Calculated properties

[r2SCAN+rVV10] rock salt-type Al0.75Sc0.25N:Mg,Si (2.08% Mg, 2.08% Si, relative to all cations), relaxed lattice parameters and positions (zero stress), one Al34Sc12SiMgN48 SQS, no configurational averaging: ECN of Si = 6.0, average bond length of Si = 1.962 Å, ECN of N = 5.8, average bond length of N = 2.074 Å
[r2SCAN+rVV10] rock salt Al0.75Sc0.25N with Ca on 2.08% of the cation sites and Si on 2.08% of the cation sites, stress-free, one quasi-random Al34Sc12SiCaN48 cell: ECN of Si = 6.0, average bond length of Si = 1.965 Å, ECN of N = 5.8, average bond length of N = 2.078 Å